{"compound": "Mg4SSe3", "space_group": "Pm-3m", "method": "DFT-PBEsol", "cell volume per atom [Å³ per atom]": 20}
{"compound": "Ba2ScAsO6", "space_group": "Fm-3m", "method": "GW (G0W0@HSE06)", "calculated bandgap [eV]": 5.6}
{"compound": "PbNbNO2", "space_group": "I4cm", "method": "HISS", "remark": "doubtful", "effective mass of electrons [m_e]": 0.70}
{"compound": "MgScNO", "space_group": "P4/mmm", "system": "-2.4% uniaxial strain parallel to [001]", "method": "DFT (LDA)", "cell volume per atom [Å³ per atom]": 10}
{"compound": "V2Fe3Al", "space_group": "P4/mmm", "method": "DFT-PBEsol", "length of lattice vector a [Å]": 2.833, "lattice parameter c [Å]": 8.479, "density ρ [g/cm^3]": 7.231, "mean nearest-neighbour (NN) spacing [Å]": 2.427, "average nearest-neighbor distance around Fe (CN = 14) [Å]": 2.615}
{"compound": "Ca2Sn2GeP", "space_group": "P4mm", "method": "DFT (LDA)", "calculated bandgap [eV]": 0.0}
{"compound": "Ag2YGaSe4", "space_group": "I-4", "method": "hybrid DFT (HSE06)", "density ρ [g/cm^3]": 5.137, "mean nearest-neighbour (NN) spacing [Å]": 2.526, "length of lattice vector a [Å]": 6.069, "lattice parameter c [Å]": 12.12, "mean distance between the yttrium site and the 4 closest atoms [Å]": 2.735}
{"compound": "As4SiS8", "space_group": "F-43m", "system": "at 0.5 GPa", "method": "HLE17", "calculated minimum direct band gap [eV]": 1.982}